At the r2SCAN+SOC level, a zirconium substitutional on scandium (12-fold site) in Sc2Y2O (space group P4/mmm, tetragonal) (on 1 of 12 sublattice sites) shows an electronic DOS in a window of about ±0.4 eV centered on the Fermi energy of 1.051 states/eV per atom.
At the r2SCAN meta-GGA level, an yttrium substitutional on ytterbium (9-fold site) in Ag3Yb5 (space group Fmmm, orthorhombic) (on 1 of 20 sublattice sites) shows an electronic DOS in a window of about ±0.4 eV centered on the Fermi energy of 0.587 states/eV per atom.
According to PET-OMAD-S (machine-learned potential), ordered InAs0.2Sb0.8 (space group R-3m, rhombohedral) has a ΔH_f of 0.0 eV atom⁻¹.
According to SG4, an antimony substitutional on molybdenum in molybdenum diphosphide (MoP2) (space group Cmc21, orthorhombic) (on 1 of 12 sublattice sites) (remark: doubtful: it includes the strain energy of another functional's geometry) has a ΔE_sub of 5.2 eV.
At the r2SCAN meta-GGA level, the (100) surface of Mg5STe4 (space group I-4m2) (4.5 Å film) (remark: doubtful: the cells may differ in a second way, such as a distortion that only some of them made, so their differences needn't come from the stated change) shows an E_vac − E_CBM of 2.9 eV.
According to DFT (PBEsol), a (110) slab of Ag2RuSc3 (space group P4/mmm, tetragonal) (4.6 Å slab) has a workfunction of 3.6 eV.
At the r2SCAN meta-GGA level, a (100) slab of Nb3HfCN2 (space group Imm2, orthorhombic) (11.0 Å slab) shows a mean NN distance of 2.139 Å, a slab thickness between the outermost nuclei of 9.166 Å and a shortest interatomic contact of 2.068 Å.
At the r2SCAN meta-GGA level, a bismuth substitutional on sulfur (site 1 of 3) in AlLa3BeS7 (space group P63, hexagonal) (on 1 of 28 sublattice sites) shows a ΔE_sub of 4.7 eV.
At the PET-OMat-S (machine-learned potential) level, In substituting for Cd in Rb2SrCdAs2 (space group P-4m2) (1 in 4) shows a ΔE_sub of 0.1 eV.
According to r2SCAN+D3(BJ), a (10-10) slab of tin arsenide (SnAs) (space group P63/mmc, hexagonal) (13.7 Å slab) has a surface energy γ of 0.7 J m-2.
At the r2SCAN meta-GGA level, a (110) slab of Al2InIr3 (space group P4/mmm, tetragonal) (6.3 Å slab) shows a workfunction of 4.9 eV.
According to DFT (PBEsol), a (0001) slab of Zn6RuCa2 (space group P-3m1, trigonal) (11.6 Å slab) has a surface energy γ of 0.9 J m-2.
At the DFT (PBEsol) level, V substituting for Pt in fluorite-type PtAl2 (space group Fm-3m) (1 in 8) shows a ΔE_sub of 4.7 eV.
According to HSE06 hybrid DFT, a (110) slab of ZnNiCoZr (space group F-43m, cubic) (8.5 Å slab) has a workfunction of 3.9 eV.
At the PET-MAD-S 1.6 (machine-learned potential) level, Y6CaSe8 (space group Fm-3m, cubic) shows a bulk elastic modulus of 64 GPa.
At the HSE06 hybrid DFT level, a (001) slab of MoAl2O6 (space group P42/mnm, tetragonal) (12.9 Å slab) shows an ionization energy of 6.1 eV.
According to DFT (PBEsol), a (101) slab of FeMn2B2 (space group P4/mbm, tetragonal) (7.7 Å slab) has a workfunction of 4.3 eV.
According to WC, Ag4Sr2SbAs3 (space group P-4m2, tetragonal) has an electronic DOS in a window of about ±0.4 eV centered on the Fermi energy of 0.245 states/eV per atom.
At the HSE06 hybrid DFT level, Zr substituting for V in tetragonal scheelite BiVO4 (space group I41/a) (1 in 4) (remark: doubtful: it includes the strain energy of another functional's geometry) shows a ΔE_sub of -0.2 eV.
At the HSE06 hybrid DFT level, a neutral N interstitial in Zr6CN (space group P-31c) (32-atom cell, from the pure elements) (remark: doubtful: it includes the strain energy of another functional's geometry) shows an E_form of -3.6 eV.
At the DFT (PBEsol) level, a slab model of the (110) surface of FeNi (parent-cubic {100} orientation, thickness of about 9 Å, with replacement of the outermost iron by copper) shows an electronic DOS in a window of about ±0.2 eV centered on the Fermi energy of 0.766 states/eV per atom, a spin polarisation near the Fermi level of -65.80 % and a largest local spin magnetic moment μ_spin of 2.641 Bohr magnetons.
At the BEEF-vdW level, HgPb3Sn2Se6 (space group C2/m, monoclinic) (remark: doubtful: it includes the strain energy of another functional's geometry) shows a ΔE_mix vs. C2/m Sn5HgSe6 and C2/m Pb5HgSe6 of 1.557 meV/atom.
At the DFT (PBEsol) level, a neutral platinum-on-palladium antisite defect in NiPdPtFe (space group I-4m2, tetragonal) (supercell size: 32 atoms) shows an electronic DOS in a window of about ±0.4 eV centered on the Fermi energy of 1.054 states/eV per atom, a spin polarisation near the Fermi level of -29.94 %, a net spin magnetisation per cell of 34.09 Bohr magnetons and a largest local spin magnetic moment μ_spin of 3.089 Bohr magnetons.
According to r2SCAN meta-GGA, a vanadium substitutional on chromium in Fe5Cr4 (space group I4/mmm, tetragonal) (on 1 of 12 sublattice sites) (remark: doubtful: the cells may be in different spin or electronic states, so their differences needn't come from the stated change) has a ΔE_sub of -1.3 eV.
According to vdW-DF-cx, a neutral oxygen interstitial defect in NiTi5Zr2Si8 (space group Pm, monoclinic) (supercell size: 32 atoms) has an electronic DOS in a window of about ±0.4 eV centered on the Fermi energy of 0.487 states/eV per atom.
According to r2SCAN meta-GGA, Ga4In3As7 (space group R3, rhombohedral) has a cell length a of 10.94 Å and a unit cell dimension c of 10.15 Å.
According to HSE06 hybrid DFT, Ga5AlP4As2 (space group Pm) has a ΔH_f of -0.5 eV atom⁻¹.
At the r2SCAN meta-GGA level, ordered Cs0.5Rb0.5Au (space group Amm2, orthorhombic) shows a directionally averaged hole effective mass (harmonic mean) of 0.293 m_0.
At the r2SCAN+SOC level, CuAuPdY3Mg3 (space group P3, trigonal) shows an electronic DOS in a window of about ±0.4 eV centered on the Fermi energy of 0.715 states/eV per atom.
At the r2SCAN meta-GGA level, MoW2Nb (space group Fm-3m, cubic) shows an electronic DOS in a window of about ±0.4 eV centered on the Fermi energy of 0.414 states/eV per atom.
According to HSE06 hybrid DFT, a (110) slab of In2AuPd (space group P4/mmm, tetragonal) (7.0 Å slab) (remark: doubtful) has a workfunction of 4.5 eV.
At the TPSS level, In substituting for Ca in CaRuO3 (space group P6322) (1 in 6) shows an electronic DOS in a window of about ±0.4 eV centered on the Fermi energy of 0.549 states/eV per atom.